{"compound": "protolytic elimination of HBr from TaBr5 + CH3OH to form Ta(CH3O)Br4 in the gas phase", "method": "CCSD(T)//ωB97X-D3(BJ)", "remark": "the same calculation in ωB97M-V missed its lab check on transition metals' reaction enthalpies", "heat of reaction ΔH at 298 K [kJ mol⁻¹]": -45.3}